When ZrNi2B2 [I4/mmm] is calculated with HSE12s, the calculated Eg is 0.00 eV.
When HfSnO4 [I-4m2] is calculated with M08-SO, the calculated Eg is 7.71 eV.
We ran PBEsol on ScBiO3 [Cc] (+3% (001) biaxial strain) and found that its calculated Eg is 2.65 eV.
When ScCa2BiO6 [R3] (+2.25% shear deformation between [0001] and [11-20]) is calculated with HSE06, the calculated Eg is 3.84 eV.